Simulation summary

| Compound | System | Method | Remark | E$_B$(Ir 4f7/2) (E$_F$ = 0, calibrated to one experimental line) [eV] | XPS chemical shift of Ir 4f7/2 from the substrate component [eV] | Initial-state part of BE(Ir 4f7/2) − BE(substrate Ir 4f7/2) [eV] | Final-state term of ΔE$_B$(Ir 4f7/2) relative to the substrate peak [eV] |
|---|---|---|---|---|---|---|---|
| Ir(111) slab with a p(2×2) array of O adatoms in threefold fcc positions (¼ monolayer) | surface Ir atom (bonded to 9 Ir, and to Co of the adsorbate; 1.2 Å below the adsorbate-free surface's top heavy atom; one of 2 alike) beside reacted dicobalt hexacarbonyl tert-butylacetylene (split into C10H10Co2O4 (on Ir), CO (on Ir and O) and CO2 (with O from the slab, with no bond to the surface)), coverage = 0.98/nm2 | r2SCAN ΔSCF on r2SCAN+rVV10 geometries | its lab check passed, but had no case like this; other products may be lower | 60.34 | -0.47 | -0.47 | 0.00 |